DFT results

formula	space group	system	method	remark	result	observed
Rb3RhCl6	P-3m1	-	DFT-LDA	doubtful: it includes the strain energy of another functional's geometry	formation energy -1.6 eV/atom	-
ZrTi2C3	I4/mmm	(110) surface, 6.7 Å film	DFT-LDA	-	computed band-gap energy 0.0 eV	-
VGe2O6	C2/c	-	DFT (PBEsol)	without LO-TO splitting	maximum zone-center phonon frequency (no LO-TO splitting) 922 1/cm	-
ZrSnSe4	P-1	-	optB86b-vdW	-	computed band-gap energy 0.0 eV	-
(11-20)-oriented Hf2AsP surface	P6_3/mmc	thickness t = 5.5 Å	DFT-LDA	-	density of states within about 0.2 eV of the Fermi energy 0.424 states/eV per atom	-
Sc2Ru12P7	P-6	Se incorporated on the P sublattice (SeP) (7-fold site), 1/14 substitution	HSEsol	-	density of states within about 0.4 eV of the Fermi energy 0.274 states/eV per atom	-
Zr4GaGe7	C2	Hf incorporated on the Zr sublattice (HfZr) (next to 10 Ge), 1/16 substitution	TM	-	density of states within about 0.4 eV of the Fermi energy 0.237 states/eV per atom	-
(001)-oriented TiBi4 surface	C2/c	thickness t = 4.5 Å	HISS	doubtful: it includes the strain energy of another functional's geometry	surface energy γ 0.4 J/m^2	-
FeB-type TiSi	Pnma	-	optB86b-vdW	-	density of states within about 0.4 eV of the Fermi energy 0.418 states/eV per atom	-
NaBH3	P-1	(100) surface, 14.3 Å film	TM	doubtful: it includes the strain energy of another functional's geometry	surface energy γ 1.2 J/m^2	-
(010)-oriented KHO surface	P2_1/c	thickness t = 9.8 Å	r2SCAN meta-GGA	-	surface energy γ 0.4 J/m^2	-
MoTe2	P-6m2	2D form, 4 layers thick	EV93	-	ionisation energy 4.4 eV	MoTe2 (P63/mmc): ionisation energy = 4.9 eV ((0001) face, photoemission)